{"formula": "YCr2O6", "sg": "#162", "case": "Ni substituting for Cr, sublattice concentration 1/6", "xc": "vdW-DF", "density of states within about 0.4 eV of the Fermi energy [states/eV per atom]": 0.430, "spin polarization around the Fermi energy [%]": 96.48, "net magnetic moment of the simulation cell (spin only) [μB]": 6.995, "maximum spin magnetic moment on a single atom [μB]": 1.488}